When Ti2AlB2 in P-6m2 is calculated with r2SCAN+rVV10, the ΔH_f is -0.8 eV per atom.
When ZrCl4 (zirconium tetrachloride) in P2/c is calculated with HSE06+D3, the ΔH_f is -2.0 eV per atom. In experiments on it, the formation enthalpy is -980 kJ/mol (monoclinic).
When the potassium platinum aluminum silicide KPt3AlSi in P-6m2 is calculated with DFT-PBE, the ΔH_f is -0.6 eV per atom.
When Li4(CN2)F2 in C2/m is calculated with DFT-HSE06, the ΔH_f is -1.7 eV per atom.
When CsKTlAsS3 in P1 is calculated with r2SCAN+rVV10, the ΔH_f is -0.9 eV per atom.
We ran r2SCAN+rVV10 on the magnesium lead arsenide Mg2PbAs2 in P-3m1 and found that its ΔH_f is -0.5 eV per atom.
When intermetallic TaRu2Al2 in I4/mmm is calculated with DFT-PBEsol, the ΔH_f is -0.6 eV per atom.
We ran DFT-r2SCAN on RbAsH2 in Pc and found that its ΔH_f is -0.3 eV per atom.
We ran DFT-r2SCAN on Sc2B2O5F2 in Cmmm and found that its ΔH_f is -3.4 eV per atom.
When the cesium thallium calcium chloride Cs6Tl4Ca5Cl20 in P1 is calculated with r2SCAN+rVV10, the ΔH_f is -2.3 eV per atom.
When TlPO3 in P-421c is calculated with r2SCAN+rVV10, the ΔH_f is -2.0 eV per atom.
We ran r2SCAN+rVV10 on the cesium sodium titanium selenide CsNaTiSe3 in Cmcm and found that its ΔH_f is -1.4 eV per atom.
When the bismuth rhodium selenide BiRhSe in P213 is calculated with DFT-PBEsol, the ΔH_f is -0.4 eV per atom.
When Cs2Ge2S5 in C2/c is calculated with r2SCAN+rVV10, the ΔH_f is -1.0 eV per atom.
We ran DFT-r2SCAN on the tin antimonide SnSb2 in P-3m1 and found that its ΔH_f is 0.1 eV per atom.
When pyrite-type silicon diphosphide is calculated with DFT-HSE06, the ΔH_f is -0.2 eV per atom.